Relaxed structures from a DFT study of these cases:
- N on Si's site with added H near the interface of SiO2 on Si0.75Ge0.25(001) strained to Si
- N on Si's site near the interface of SiO2 on Si0.75Ge0.25(001) strained to Si

They can include metastable forms and reference structures, such as a clean host or a free molecule. Learned potentials proposed many of the starting structures, and made any amorphous part.

A periodic cell (Ge20H7NO69Si112, charge +1, net moment 1 μB), relaxed in HSE06:
209
Lattice="10.8886 0 0 0 10.8886 0 0.5327 0.1803 30.2467" pbc="T T T"
O 2.818 8.203 0.158
O 8.322 2.725 0.263
Si 1.657 7.113 0.589
Si 3.933 9.328 0.621
Si 1.275 1.29 0.707
Si 4.414 4.129 0.65
Si 9.149 9.112 0.743
Si 7.251 1.579 0.767
Si 9.436 3.791 0.843
Si 7.46 7.386 0.76
Si 2.818 5.432 1.836
Si 5.583 8.213 1.923
Si 2.818 0.042 1.957
Si 8.318 5.533 1.966
Si 0.1 8.212 1.956
Si 5.688 2.778 2.056
Si 8.299 10.86 2.082
Si 0.052 2.623 2.17
Si 4.209 6.788 3.237
Si 4.213 1.406 3.298
Si 1.51 4.083 3.295
Si 1.474 9.557 3.327
Si 7.005 4.159 3.389
Si 9.707 6.811 3.351
Si 6.857 9.558 3.378
Si 9.619 1.286 3.5
Si 2.878 8.179 4.626
Si 2.883 2.768 4.672
Ge 0.146 5.416 4.729
Ge 5.536 5.458 4.718
Si 8.306 8.194 4.665
Si 8.319 2.762 4.755
Ge 0.129 10.827 4.815
Ge 5.509 10.916 4.752
Ge 1.532 1.405 6.107
Ge 6.932 1.41 6.135
Si 4.193 4.081 6.116
Si 9.674 4.063 6.144
Ge 1.543 6.836 6.091
Ge 6.96 6.851 6.1
Si 4.162 9.506 6.103
Si 9.613 9.474 6.147
Si 0.141 2.729 7.51
Si 5.549 2.761 7.501
Si 2.873 5.445 7.494
Si 8.317 5.439 7.47
Si 5.559 8.203 7.476
Si 11.009 8.156 7.482
Si 2.854 10.882 7.484
Si 8.293 10.876 7.49
Si 4.188 1.389 8.822
Si 9.651 1.354 8.834
Si 1.521 4.072 8.847
Si 6.954 4.093 8.828
Si 4.224 6.827 8.835
Si 9.661 6.797 8.83
Si 1.489 9.517 8.823
Si 6.923 9.537 8.849
Si 2.886 2.743 10.222
Si 8.317 2.74 10.178
Ge 5.575 5.437 10.223
Ge 11.014 5.417 10.219
Si 2.882 8.204 10.183
Si 8.295 8.154 10.167
Ge 5.532 10.918 10.219
Ge 10.996 10.85 10.225
Ge 1.526 1.362 11.604
Ge 6.897 1.46 11.613
Si 9.652 4.041 11.596
Si 4.229 4.074 11.635
Ge 1.573 6.795 11.586
Ge 6.976 6.818 11.638
Si 9.605 9.457 11.576
Si 4.17 9.568 11.614
Si 11.002 8.12 12.918
Si 8.277 10.882 12.887
Si 11.037 2.733 12.954
Si 8.288 5.347 13.003
Si 2.954 5.457 13.019
Si 5.552 8.213 12.951
Si 5.565 2.813 13.103
Si 2.849 10.89 13.05
Si 9.613 1.352 14.19
Si 9.831 6.559 14.199
Si 6.734 9.761 14.203
Si 1.572 4.053 14.283
Si 1.425 9.466 14.287
Si 4.196 1.414 14.414
Si 4.279 6.899 14.377
Si 6.955 4.143 14.526
H 9.394 8.554 15.287
Si 10.622 10.563 15.451
Si 8.305 2.574 15.681
Si 2.753 8.134 15.667
Si 2.984 2.911 15.804
Ge 11.069 5.305 15.774
Ge 5.829 5.845 15.899
N 9.398 9.394 15.861
Ge 5.492 10.895 15.896
O 11.159 0.323 16.837
Si 10.015 3.514 16.927
O 2.138 2.154 17.002
Si 4.154 4.598 17.051
Si 1.726 6.555 17.075
Si 3.881 9.566 17.087
Si 7.206 1.093 17.172
Si 0.616 1.785 17.447
Si 8.63 9.216 17.387
O 2.928 5.561 17.587
Ge 6.997 7.388 17.642
H 2.946 10.541 17.705
O 8.091 10.726 17.746
O 4.895 3.92 18.32
H 9.581 3.971 18.258
O 0.961 7.209 18.345
O 6.726 2.028 18.409
O 9.701 8.799 18.541
Si 5.216 8.564 18.699
O 0.47 1.574 19.02
Si 6.208 3.397 19.103
O 7.399 4.503 19.118
O 9.565 6.253 19.249
Si 10.527 7.567 19.207
Si 7.953 6.008 19.435
O 5.755 9.883 19.514
O 4.585 7.546 19.812
Si 10.894 1.259 20.518
O 5.729 3.087 20.591
O 9.28 1.12 20.726
O 11.022 8.072 20.652
O 0.648 10.716 20.945
O 7.717 6.312 21.012
Si 5.546 10.396 21.043
O 4.575 0.783 21.133
O 3.158 2.946 21.291
O 0.525 2.516 21.352
Si 4.47 7.653 21.434
Si 4.629 2.351 21.518
Si 10.891 9.381 21.6
O 6.989 10.831 21.59
Si 8.549 0.188 21.848
O 1.511 4.907 21.843
O 2.964 7.221 21.804
O 9.308 9.648 21.843
O 4.849 9.176 21.852
Si 1.75 3.296 22.03
O 5.485 6.668 22.197
Si 6.978 6.118 22.445
Si 2.288 6.046 22.685
O 6.961 4.558 22.881
O 5.164 2.574 23.024
O 0.749 9.115 22.994
O 8.721 0.893 23.279
O 3.483 5.255 23.43
O 1.719 2.771 23.545
O 7.662 6.978 23.629
O 1.336 6.696 23.802
Si 6.195 3.507 23.853
H 2.181 3.243 24.243
Si 0.629 8.082 24.226
O 9.981 7.766 24.506
O 7.21 2.545 24.647
Si 8.094 1.196 24.728
O 5.369 4.365 24.947
Si 3.953 5.128 24.958
Si 8.551 7.231 24.959
O 7.185 10.81 25.179
O 1.305 8.71 25.527
O 2.79 4.218 25.629
O 4.079 6.587 25.608
O 9.333 1.462 25.728
O 8.705 5.825 25.758
O 7.927 8.371 25.931
O 5.421 8.863 25.999
H 2.84 10.634 26.105
Si 6.873 9.573 26.182
O 0.751 2.72 26.437
Si 4.531 7.693 26.696
Si 2.132 9.484 26.675
Si 10.141 2.254 26.872
Si 2.029 3.583 26.903
O 9.327 3.62 27.217
Si 8.949 5.198 27.228
O 3.213 8.419 27.288
O 3.098 2.628 27.64
O 5.256 4.191 27.688
O 6.926 10.211 27.675
O 5.38 6.874 27.82
O 1.1 10.011 27.805
O 1.624 4.81 27.854
O 10.163 6.035 27.931
O 5.374 1.485 27.988
O 10.31 1.201 28.099
O 7.582 5.383 28.063
Si 4.56 2.847 28.281
Si 6.006 5.478 28.355
Si 6.148 0.265 28.73
Si 0.56 5.56 28.798
Si 11.001 10.799 28.803
O 9.911 9.758 29.414
O 1.355 6.767 29.52
O 5.092 10.23 29.542
H 7.725 7.322 29.573
O 7.208 0.959 29.721
O 4.423 3.136 29.87
O 10.906 4.494 29.872
H 2.363 2.406 29.979
O 5.776 5.384 29.963
O 0.912 0.387 30.121

A periodic cell (Ge20H7NO69Si112, charge +1, net moment 1 μB), relaxed in HSE06:
209
Lattice="10.8886 0 0 0 10.8886 0 0.5327 0.1803 30.2467" pbc="T T T"
O 2.837 8.198 0.166
O 8.339 2.725 0.271
Si 1.674 7.11 0.597
Si 3.95 9.324 0.637
Si 1.292 1.277 0.71
Si 4.424 4.135 0.657
Si 7.263 1.581 0.769
Si 7.479 7.382 0.775
Si 9.165 9.111 0.755
Si 9.455 3.787 0.855
Si 2.833 5.433 1.85
Si 5.605 8.211 1.94
Si 2.834 0.037 1.972
Si 8.341 5.531 1.981
Si 0.119 8.211 1.965
Si 5.703 2.78 2.059
Si 8.312 10.861 2.087
Si 0.072 2.613 2.176
Si 4.234 1.406 3.307
Si 1.531 4.075 3.305
Si 4.229 6.785 3.251
Si 1.492 9.552 3.342
Si 7.023 4.155 3.399
Si 9.732 6.81 3.365
Si 6.884 9.558 3.395
Si 9.635 1.282 3.508
Si 2.901 8.178 4.641
Si 2.909 2.768 4.687
Ge 0.174 5.415 4.741
Ge 5.558 5.455 4.731
Si 8.339 8.198 4.684
Ge 5.535 0.03 4.764
Si 8.34 2.761 4.766
Ge 0.144 10.825 4.824
Ge 1.552 1.4 6.113
Si 4.222 4.078 6.137
Ge 1.574 6.83 6.11
Ge 6.984 6.855 6.106
Si 4.189 9.506 6.113
Ge 6.959 1.41 6.153
Si 9.697 4.063 6.151
Si 9.651 9.471 6.178
Si 0.163 2.726 7.514
Si 5.584 2.764 7.525
Si 2.905 5.444 7.518
Si 8.347 5.451 7.472
Si 0.177 8.16 7.516
Si 5.584 8.201 7.487
Si 2.88 10.883 7.489
Si 8.315 10.87 7.511
Si 9.681 1.349 8.844
Si 4.206 1.386 8.831
Si 6.995 4.111 8.839
Si 9.689 6.805 8.838
Si 1.542 4.064 8.856
Si 4.263 6.829 8.862
Si 1.569 9.509 8.868
Si 6.937 9.533 8.872
Si 2.911 2.741 10.231
Si 8.352 2.751 10.175
Ge 11.042 5.42 10.218
Si 8.319 8.152 10.181
Ge 11.041 10.844 10.225
Ge 5.522 10.904 10.235
Ge 5.619 5.448 10.252
Si 2.981 8.213 10.26
Ge 1.577 1.333 11.616
Ge 6.891 1.487 11.565
Si 9.695 4.037 11.599
Si 4.252 4.079 11.638
Ge 1.607 6.792 11.584
Si 9.641 9.462 11.572
Ge 7.024 6.82 11.685
Si 4.293 9.541 11.756
Si 8.297 10.957 12.785
Si 0.231 2.756 12.938
Si 11.003 8.073 12.905
Si 8.331 5.322 13.015
Si 3.006 5.484 13.02
Si 5.565 2.797 13.093
Si 5.789 8.27 13.135
Si 2.845 10.848 13.107
Si 9.591 1.437 14.097
Si 9.828 6.56 14.248
Si 1.646 4.052 14.288
Si 1.35 9.418 14.326
Si 4.23 1.373 14.422
Si 4.325 6.939 14.383
Si 6.951 4.129 14.51
Si 7.198 9.783 14.458
H 9.166 8.488 15.171
Si 10.418 10.559 15.312
N 8.873 9.418 15.54
Si 8.284 2.567 15.674
Si 2.751 8.117 15.69
Si 2.958 2.801 15.796
Ge 11.108 5.264 15.75
Ge 5.769 5.766 15.903
Ge 5.549 10.885 15.871
O 10.859 0.228 16.774
O 2.012 1.937 16.846
Si 10.005 3.499 16.901
Si 4.125 4.48 17.067
Si 1.756 6.486 17.073
Si 3.899 9.583 17.064
Si 7.184 1.085 17.193
Si 8.451 9.148 17.291
Si 0.49 1.669 17.362
O 2.934 5.479 17.606
H 2.986 10.605 17.636
Ge 6.871 7.324 17.673
O 8.044 10.666 17.73
O 9.774 8.683 18.104
H 9.588 3.949 18.242
O 4.904 3.839 18.334
O 0.999 7.121 18.357
O 6.79 2.004 18.467
Si 5.153 8.58 18.727
O 0.411 1.444 18.938
Si 6.225 3.368 19.133
O 7.395 4.494 19.134
Si 10.507 7.568 19.054
O 9.519 6.285 19.198
Si 7.925 6.006 19.443
O 5.738 9.884 19.537
O 4.513 7.585 19.852
Si 10.868 1.293 20.472
O 10.902 8.216 20.465
O 5.743 3.076 20.622
O 9.258 1.181 20.726
O 7.717 6.303 21.024
O 0.62 10.784 20.995
O 4.53 0.794 21.137
Si 5.527 10.425 21.057
O 0.533 2.61 21.184
O 3.161 2.99 21.288
Si 4.614 2.36 21.531
Si 4.457 7.687 21.476
Si 10.831 9.42 21.543
O 6.959 10.914 21.588
Si 8.522 0.249 21.845
O 1.512 4.967 21.796
O 9.256 9.695 21.815
O 2.954 7.279 21.877
O 4.866 9.202 21.893
Si 1.725 3.351 21.961
O 5.48 6.682 22.202
Si 6.968 6.118 22.456
Si 2.275 6.067 22.701
O 6.937 4.559 22.892
O 0.698 9.035 22.897
O 5.138 2.571 23.043
O 8.711 0.927 23.287
O 3.461 5.248 23.428
O 1.601 2.811 23.467
O 7.663 6.973 23.637
O 1.303 6.677 23.826
Si 6.173 3.506 23.867
H 2.073 3.239 24.187
Si 0.608 8.087 24.196
O 9.966 7.8 24.531
Si 8.078 1.202 24.74
O 7.186 2.547 24.665
O 5.347 4.368 24.956
Si 3.927 5.12 24.959
Si 8.544 7.236 24.972
O 7.176 10.803 25.172
O 1.324 8.784 25.441
O 2.764 4.198 25.613
O 4.053 6.581 25.605
O 9.311 1.465 25.747
O 8.72 5.83 25.765
O 7.9 8.363 25.943
O 5.398 8.865 25.998
H 2.854 10.666 26.127
Si 6.852 9.574 26.184
O 0.74 2.709 26.441
Si 2.121 9.507 26.645
Si 4.505 7.692 26.689
Si 10.128 2.256 26.887
Si 2.016 3.578 26.902
O 9.324 3.627 27.23
Si 8.947 5.206 27.241
O 3.177 8.419 27.262
O 3.09 2.636 27.648
O 5.248 4.196 27.69
O 6.911 10.218 27.672
O 1.611 4.816 27.839
O 5.353 6.877 27.816
O 1.064 10.008 27.764
O 5.365 1.489 28
O 10.156 6.04 27.957
O 10.3 1.205 28.114
O 7.569 5.399 28.054
Si 4.553 2.853 28.29
Si 5.994 5.486 28.353
Si 6.148 0.272 28.738
Si 0.565 5.561 28.807
Si 11.002 10.797 28.799
O 9.922 9.757 29.425
O 1.372 6.761 29.527
H 7.743 7.316 29.589
O 5.104 10.233 29.558
O 7.218 0.967 29.718
O 4.425 3.145 29.878
O 10.924 4.488 29.88
H 2.384 2.403 29.994
O 5.775 5.393 29.963
O 0.948 0.376 30.097

A periodic cell (Ge20H7NO69Si112), relaxed in HSE06:
209
Lattice="10.8886 0 0 0 10.8886 0 0.5327 0.1803 30.2467" pbc="T T T"
O 2.815 8.199 0.152
O 8.32 2.719 0.26
Si 1.657 7.109 0.592
Si 3.931 9.323 0.622
Si 1.276 1.287 0.708
Si 4.415 4.123 0.65
Si 9.149 9.108 0.742
Si 7.249 1.574 0.771
Si 9.431 3.786 0.845
Si 7.459 7.382 0.758
Si 2.818 5.426 1.835
Si 5.582 8.208 1.921
Si 2.817 0.037 1.957
Si 8.314 5.529 1.965
Si 0.099 8.207 1.958
Si 5.685 2.772 2.058
Si 8.298 10.854 2.083
Si 0.049 2.618 2.169
Si 4.208 6.784 3.238
Si 4.21 1.401 3.3
Si 1.507 4.078 3.294
Si 1.472 9.553 3.329
Si 7.002 4.154 3.391
Si 9.703 6.806 3.351
Si 6.854 9.552 3.377
Si 9.619 1.281 3.501
Si 2.875 8.174 4.627
Si 2.879 2.762 4.674
Ge 0.142 5.411 4.727
Ge 5.534 5.454 4.721
Si 8.3 8.187 4.665
Si 8.316 2.756 4.756
Ge 0.128 10.823 4.818
Ge 5.507 10.908 4.752
Ge 1.53 1.401 6.114
Ge 6.93 1.402 6.135
Si 4.189 4.075 6.116
Si 9.67 4.059 6.144
Ge 1.536 6.832 6.09
Ge 6.956 6.846 6.106
Si 4.161 9.5 6.104
Si 9.608 9.468 6.144
Si 0.135 2.727 7.514
Si 5.545 2.752 7.498
Si 2.866 5.44 7.491
Si 8.312 5.43 7.475
Si 5.554 8.197 7.482
Si 11.001 8.15 7.481
Si 2.855 10.875 7.486
Si 8.292 10.87 7.491
Si 4.19 1.381 8.827
Si 9.644 1.353 8.837
Si 6.95 4.076 8.828
Si 4.21 6.822 8.835
Si 9.656 6.79 8.835
Si 1.482 9.511 8.817
Si 1.517 4.071 8.851
Si 6.923 9.53 8.853
Si 2.883 2.737 10.222
Si 8.306 2.726 10.192
Ge 5.561 5.42 10.208
Ge 11.013 5.413 10.229
Si 8.292 8.146 10.175
Si 2.863 8.198 10.184
Ge 5.54 10.917 10.224
Ge 10.998 10.851 10.217
Ge 1.524 1.361 11.608
Ge 6.913 1.432 11.645
Si 9.646 4.033 11.601
Si 4.226 4.062 11.638
Ge 1.557 6.799 11.609
Ge 6.95 6.794 11.62
Si 9.615 9.464 11.569
Si 4.165 9.557 11.596
Si 10.967 8.111 12.933
Si 5.546 8.215 12.917
Si 8.255 10.819 12.912
Si 11.024 2.72 12.963
Si 2.944 5.444 13.022
Si 8.29 5.356 12.99
Si 2.863 10.889 13.037
Si 5.563 2.799 13.109
Si 9.611 1.312 14.191
Si 1.53 4.076 14.296
Si 9.603 6.751 14.263
Si 1.438 9.468 14.262
Si 6.943 9.453 14.275
Si 4.218 1.383 14.432
Si 4.285 6.898 14.353
Si 6.964 4.139 14.515
H 9.245 8.765 15.287
Si 10.701 10.592 15.483
Si 2.764 8.141 15.648
Si 8.319 2.565 15.675
Ge 10.985 5.4 15.717
Si 2.998 2.936 15.801
Ge 5.591 10.799 15.805
Ge 5.85 5.865 15.886
N 9.568 9.404 16.008
O 0.39 0.392 16.83
Si 10.023 3.561 16.894
Si 4.152 4.641 17.03
Si 1.69 6.58 17.042
Si 3.934 9.57 17.042
O 2.186 2.254 17.072
Si 7.201 1.08 17.154
Si 0.653 1.862 17.453
O 2.894 5.577 17.548
Si 8.674 9.252 17.454
Ge 7.032 7.405 17.633
H 3.025 10.575 17.654
O 8.097 10.752 17.806
H 9.565 3.982 18.231
O 4.874 3.981 18.328
O 0.948 7.238 18.335
O 6.671 2.044 18.358
Si 5.231 8.559 18.676
O 9.682 8.831 18.668
O 0.448 1.629 19.023
Si 6.187 3.411 19.074
O 7.393 4.503 19.124
Si 10.534 7.567 19.232
O 9.577 6.248 19.268
Si 7.958 6.012 19.425
O 5.758 9.874 19.517
O 4.592 7.542 19.796
Si 10.886 1.259 20.507
O 5.718 3.077 20.567
O 9.273 1.112 20.728
O 11.053 8.04 20.689
O 0.642 10.707 20.913
O 7.727 6.309 21.013
Si 5.546 10.381 21.039
O 4.578 0.769 21.142
O 3.152 2.928 21.291
O 0.517 2.487 21.388
Si 4.474 7.641 21.412
Si 4.63 2.341 21.501
Si 10.902 9.376 21.592
O 6.988 10.809 21.604
Si 8.549 0.172 21.844
O 1.506 4.887 21.848
O 2.967 7.204 21.784
O 9.319 9.638 21.846
O 4.845 9.161 21.851
Si 1.749 3.276 22.036
O 5.482 6.655 22.188
Si 6.979 6.115 22.433
Si 2.285 6.039 22.669
O 6.967 4.556 22.881
O 5.167 2.574 23.009
O 0.757 9.141 22.999
O 8.722 0.88 23.278
O 3.477 5.253 23.428
O 1.734 2.764 23.558
O 7.651 6.976 23.63
Si 6.195 3.503 23.841
O 1.333 6.702 23.781
H 2.2 3.248 24.244
Si 0.629 8.087 24.21
O 9.978 7.77 24.486
O 7.208 2.54 24.64
Si 8.095 1.193 24.721
O 5.365 4.357 24.938
Si 8.552 7.232 24.948
Si 3.955 5.128 24.95
O 7.186 10.81 25.184
O 1.298 8.693 25.528
O 2.791 4.228 25.634
O 4.089 6.588 25.599
O 9.335 1.464 25.721
O 8.716 5.828 25.751
O 7.932 8.369 25.928
O 5.426 8.861 26.003
H 2.835 10.622 26.091
Si 6.878 9.571 26.184
O 0.754 2.72 26.436
Si 4.535 7.689 26.693
Si 2.128 9.474 26.668
Si 10.142 2.253 26.867
Si 2.032 3.582 26.902
O 9.33 3.62 27.209
Si 8.954 5.199 27.221
O 3.213 8.413 27.282
O 3.104 2.624 27.631
O 5.265 4.184 27.682
O 6.93 10.205 27.678
O 5.379 6.867 27.817
O 1.098 10.006 27.797
O 1.626 4.803 27.861
O 10.169 6.033 27.925
O 5.376 1.478 27.984
O 10.31 1.196 28.09
O 7.585 5.383 28.052
Si 4.565 2.842 28.277
Si 6.01 5.472 28.352
Si 6.148 0.259 28.732
Si 0.56 5.556 28.801
Si 11.001 10.795 28.8
O 9.913 9.756 29.411
O 1.354 6.764 29.52
O 5.09 10.224 29.537
H 7.726 7.321 29.57
O 7.207 0.955 29.721
O 4.424 3.133 29.863
O 10.897 4.489 29.867
H 2.366 2.403 29.98
O 5.78 5.375 29.958
O 0.917 0.388 30.109

A periodic cell (Ge20H7NO69Si112, charge -1, net moment 1 μB), relaxed in HSE06:
209
Lattice="10.8886 0 0 0 10.8886 0 0.5327 0.1803 30.2467" pbc="T T T"
O 2.83 8.205 0.156
O 8.335 2.723 0.265
Si 1.673 7.115 0.605
Si 3.947 9.329 0.633
Si 1.292 1.295 0.72
Si 4.432 4.132 0.66
Si 7.264 1.58 0.782
Si 7.475 7.39 0.77
Si 9.166 9.116 0.754
Si 9.445 3.791 0.856
Si 2.834 5.432 1.847
Si 5.596 8.214 1.933
Si 2.831 0.042 1.968
Si 8.33 5.534 1.977
Si 0.115 8.212 1.969
Si 5.7 2.778 2.068
Si 8.312 10.86 2.095
Si 0.062 2.623 2.18
Si 4.225 1.406 3.313
Si 1.522 4.082 3.307
Si 4.223 6.79 3.252
Si 1.487 9.559 3.342
Si 7.017 4.16 3.403
Si 9.719 6.811 3.364
Si 6.868 9.558 3.391
Si 9.632 1.286 3.515
Si 2.889 8.18 4.642
Si 2.893 2.767 4.688
Ge 0.158 5.416 4.744
Ge 5.549 5.459 4.736
Si 8.313 8.192 4.678
Si 8.33 2.762 4.771
Ge 0.143 10.828 4.833
Ge 5.521 10.915 4.769
Ge 1.544 1.406 6.13
Si 4.203 4.081 6.131
Ge 1.551 6.838 6.108
Ge 6.972 6.851 6.122
Si 4.174 9.505 6.121
Ge 6.944 1.41 6.154
Si 9.684 4.063 6.161
Si 9.62 9.472 6.157
Si 0.148 2.729 7.532
Si 5.559 2.761 7.517
Si 2.883 5.446 7.508
Si 8.327 5.436 7.493
Si 5.569 8.203 7.497
Si 11.011 8.155 7.497
Si 2.866 10.879 7.506
Si 8.306 10.872 7.506
Si 4.206 1.386 8.844
Si 6.966 4.084 8.85
Si 1.487 9.516 8.835
Si 9.657 1.351 8.855
Si 1.529 4.078 8.866
Si 4.227 6.829 8.852
Si 9.669 6.796 8.857
Si 6.937 9.536 8.872
Si 2.896 2.744 10.235
Si 8.319 2.725 10.206
Ge 5.586 5.438 10.234
Ge 11.029 5.416 10.248
Si 2.874 8.203 10.194
Si 8.306 8.154 10.198
Ge 10.999 10.845 10.248
Ge 5.554 10.924 10.243
Ge 1.536 1.366 11.619
Si 9.654 4.034 11.613
Si 4.244 4.07 11.648
Ge 1.565 6.817 11.624
Si 9.619 9.459 11.615
Si 4.177 9.557 11.607
Ge 6.942 1.425 11.669
Ge 6.97 6.813 11.66
Si 5.572 8.263 12.942
Si 11.038 2.722 12.974
Si 8.342 5.376 13.005
Si 2.96 5.453 13.022
Si 10.957 8.071 12.966
Si 8.236 10.8 12.959
Si 2.877 10.898 13.046
Si 5.579 2.802 13.114
Si 9.622 1.308 14.199
Si 1.557 4.078 14.303
Si 4.301 6.919 14.345
Si 1.443 9.466 14.252
Si 9.558 6.785 14.358
Si 6.969 9.422 14.377
Si 4.222 1.404 14.451
Si 6.991 4.15 14.502
H 9.39 8.693 15.371
Si 10.736 10.605 15.493
Si 2.775 8.153 15.649
Si 8.337 2.576 15.679
Ge 11.018 5.396 15.684
Si 3.02 2.959 15.795
Ge 5.579 10.834 15.795
Ge 5.874 5.881 15.869
N 9.636 9.415 16.054
O 0.456 0.423 16.819
Si 10.049 3.58 16.885
Si 4.172 4.666 17.019
Si 1.698 6.58 17.028
Si 3.943 9.588 17.043
Si 7.198 1.093 17.144
O 2.218 2.305 17.095
Si 0.684 1.894 17.447
Si 8.693 9.273 17.456
O 2.919 5.601 17.555
Ge 7.059 7.42 17.607
H 3.02 10.553 17.698
O 8.099 10.767 17.802
H 9.593 4 18.224
O 4.892 4.002 18.323
O 0.95 7.249 18.323
O 6.688 2.056 18.368
Si 5.256 8.566 18.657
O 9.669 8.845 18.706
O 0.472 1.645 19.023
Si 6.201 3.428 19.066
O 7.408 4.516 19.138
Si 10.543 7.578 19.226
O 9.591 6.256 19.283
Si 7.968 6.032 19.414
O 5.782 9.876 19.518
O 4.623 7.55 19.793
Si 10.901 1.267 20.496
O 5.724 3.096 20.564
O 9.289 1.117 20.726
O 11.078 8.044 20.688
O 0.657 10.716 20.911
O 7.738 6.326 21.013
Si 5.565 10.385 21.031
O 4.598 0.775 21.142
O 3.161 2.925 21.298
O 0.524 2.488 21.398
Si 4.495 7.65 21.402
Si 4.646 2.349 21.492
Si 10.919 9.382 21.581
O 7.003 10.814 21.613
Si 8.566 0.176 21.839
O 1.522 4.892 21.845
O 2.987 7.209 21.779
O 4.861 9.17 21.852
O 9.338 9.644 21.851
Si 1.758 3.28 22.035
O 5.493 6.665 22.198
Si 6.993 6.127 22.427
Si 2.301 6.046 22.659
O 6.983 4.568 22.883
O 5.181 2.583 23.005
O 0.773 9.152 22.995
O 8.739 0.885 23.277
O 3.487 5.259 23.428
O 1.74 2.781 23.564
O 7.662 6.982 23.634
Si 6.208 3.511 23.834
O 1.347 6.71 23.773
H 2.211 3.27 24.242
Si 0.644 8.095 24.201
O 9.994 7.777 24.484
O 7.221 2.548 24.636
Si 8.111 1.203 24.715
O 5.378 4.361 24.937
Si 3.97 5.136 24.947
Si 8.568 7.24 24.946
O 7.204 10.821 25.19
O 1.313 8.696 25.524
O 2.805 4.243 25.64
O 4.109 6.596 25.597
O 9.35 1.478 25.718
O 8.736 5.839 25.755
O 7.951 8.38 25.929
O 5.444 8.869 26.007
H 2.845 10.627 26.092
Si 6.896 9.581 26.188
O 0.771 2.728 26.442
Si 4.551 7.695 26.693
Si 2.139 9.478 26.666
Si 10.158 2.261 26.868
Si 2.049 3.592 26.907
O 9.347 3.629 27.21
Si 8.972 5.209 27.225
O 3.228 8.419 27.278
O 3.123 2.633 27.632
O 5.285 4.189 27.684
O 6.946 10.213 27.683
O 5.393 6.871 27.817
O 1.107 10.009 27.794
O 1.641 4.809 27.868
O 10.187 6.04 27.93
O 5.39 1.482 27.991
O 10.323 1.199 28.086
O 7.601 5.392 28.053
Si 4.582 2.849 28.284
Si 6.026 5.478 28.357
Si 6.164 0.264 28.742
Si 0.576 5.561 28.812
Si 11.017 10.802 28.803
O 9.931 9.765 29.419
O 1.371 6.768 29.528
O 5.107 10.227 29.544
H 7.742 7.33 29.581
O 7.223 0.963 29.726
O 4.442 3.144 29.867
O 10.908 4.492 29.871
H 2.385 2.417 29.997
O 5.797 5.381 29.961
O 0.943 0.401 30.101
